Task: estimate the harmonic transition-state theory on rev-vdW-DF2 result for the splitting of surface-bound Mo(NH2)Cl2 into surface-bound Mo(NH)Cl2 and one hydrogen adatom on the (001) face of beta-Mo2N terminated by molybdenum and nitrogen (remark: this method missed its lab check on barriers).
Answer: log10 of the forward rate coefficient in s⁻¹ at 200 °C -0.8, log10 of the forward rate coefficient in s⁻¹ at 300 °C 1.8, log10 of the forward rate coefficient in s⁻¹ at 400 °C 3.6 and log10 of the site-normalized backward rate constant in s⁻¹ at unit coverages, 300 °C -0.3

Task: estimate the CCSD(T)//ωB97X-D3(BJ) result for the gas-phase dissociative ionization e⁻ + GaH2Me → GaH2 + CH3⁺ + 2 e⁻ (remark: not checked against measurements).
Answer: thermochemical reaction threshold ΔE(0 K) 13.04 eV